Simulation summary

bare α-quartz SiO2(0001), closed by siloxane bridges, reaction Sn(NMe2)4 → Sn(NMe2)3* + NMe2* (dissociative adsorption), 1.44 nm² simulation cell; rev-vdW-DF2//r²SCAN+rVV10 (remark: not checked against measurements); adsorption energy before reaction (negative if bound) -0.56 eV